{"compound": "Al4P2BiSb", "space_group": "No. 25", "method": "DFT-PBE", "formation energy per atom [eV atom⁻¹]": -0.3}
{"compound": "HfZr2Nb2N5", "space_group": "No. 160", "method": "DFT-r2SCAN", "formation energy per atom [eV atom⁻¹]": -1.6}
{"compound": "SnSi4C5", "space_group": "No. 160", "method": "LAK", "remark": "doubtful: it includes the strain energy of another functional's geometry", "formation energy per atom [eV atom⁻¹]": 0.0}
{"compound": "MgAgCu", "space_group": "No. 74", "method": "DFT-PBE", "remark": "doubtful: the cell isn't fully relaxed", "formation energy per atom [eV atom⁻¹]": -0.1}
{"compound": "Th3Ge2", "space_group": "No. 127", "method": "r2SCAN+SOC", "formation energy per atom [eV atom⁻¹]": -0.8}
{"compound": "SrTi2SnO6", "space_group": "No. 123", "method": "MACE-MPA-0 (machine-learned potential)", "formation energy per atom [eV atom⁻¹]": -2.8}
{"compound": "YLuSi2O7", "space_group": "No. 12", "method": "MACE-MPA-0 (machine-learned potential)", "formation energy per atom [eV atom⁻¹]": -3.4}
{"compound": "Cu2Al2SSe3", "space_group": "C2", "method": "DFT-r2SCAN", "remark": "doubtful: it includes the strain energy of another functional's geometry", "formation energy per atom [eV atom⁻¹]": -0.8}
{"compound": "HfTa2C3", "space_group": "No. 139", "method": "DFT-PBE", "formation energy per atom [eV atom⁻¹]": -0.8}
{"compound": "HfNF", "space_group": "No. 216", "method": "PET-MAD-S 1.6 (machine-learned potential)", "formation energy per atom [eV atom⁻¹]": -2.6}
{"compound": "PdPtSi2", "space_group": "No. 26", "method": "PET-OMat-S (machine-learned potential)", "formation energy per atom [eV atom⁻¹]": -0.6}
{"compound": "ZrPb2O6", "space_group": "C222", "method": "SCAN", "remark": "doubtful: it includes the strain energy of another functional's geometry", "formation energy per atom [eV atom⁻¹]": -1.4}